Simulation summary

compound & symmetry & system & functional & remark & result \\
\hline
orthorhombic silicon diphosphide & Pbam, #55 & V$_{P}$ center, Wyckoff position 4g (0.17, 0.3, 0), chemical potential limit giving the lowest defect formation energy & r2SCAN+rVV10 with HSE06 band edges & further charges may be stable & formation energy E$_f$ of the defect with charge +1 for a Fermi level at the top of the valence band 2.07 eV; formation energy E$_f$ of the defect with charge 0 for a Fermi level at the top of the valence band 2.62 eV; formation energy E$_f$ of the defect with charge -1 for a Fermi level at the top of the valence band 3.74 eV \\
ScGeSbO$_6$ & P4$_2$nm, #102 & V$_{Sc}$ center, defect formation energy minimized over growth conditions & r2SCAN with HSE06 band edges & - & formation energy E$_f$ of the defect with charge +1 for a Fermi level at the top of the valence band 5.20 eV; formation energy E$_f$ of the defect with charge 0 for a Fermi level at the top of the valence band 6.32 eV; formation energy E$_f$ of the defect with charge -2 for a Fermi level at the top of the valence band 8.67 eV; formation energy E$_f$ of the defect with charge -3 for a Fermi level at the top of the valence band 10.39 eV \\